Computed values

Formula, Space group, Case, Functional, Result
RbNa2As, Fm-3m, -, r²SCAN+rVV10, shear modulus 14 GPa; Young's modulus 35 GPa
PdGaO2, R-3m, -, DFT-r2SCAN, bulk modulus 190 GPa
Sc2HfB4O, R-3m, spin-orbit: if heavy, "the Boltzmann equation for a metal (r²SCAN, scaled by Ziman's formula, with PBEsol's spin-orbit correction)", "phonon-limited resistivity at 77 K by Ziman's formula in r2SCAN, with any correction for spin-orbit coupling 0.76 μΩ cm"
Pb2TeS, Pmn21, -, DFT-r2SCAN, formation energy -0.54 eV/atom
Pb4AsP3, P-3, -, r²SCAN+rVV10, shear modulus 15 GPa; Young's modulus 38 GPa
Y2S3, R-3c, -, TASK, calculated excess of the least direct gap over the band gap in TASK 0.23 eV
LaThSbSiO4, Pbcm, -, DFT-r2SCAN, density 7.30 g/cm³; energy above competing phases 122 meV/atom; cohesive energy 6.55 eV/atom
Ga3OCl5, P-1, -, r²SCAN+rVV10, calculated least direct gap 4.15 eV